Calculated properties

PBE+D3(BJ) predicts that a 2D sheet of In2Te3 (R-3m) (2 layers) has a vacuum work function of 5.18 eV.
PBEsol predicts that the (111) surface of L12 Co3Al (4.1 Å film) has a vacuum work function of 4.82 eV.
PBEsol gives the (110) surface of TiMoN (I41md) (7.4 Å film) a vacuum work function of 3.56 eV.
PBEsol predicts that the (110) surface of WNi (P4/mmm) (9.3 Å film) has a vacuum work function of 4.47 eV.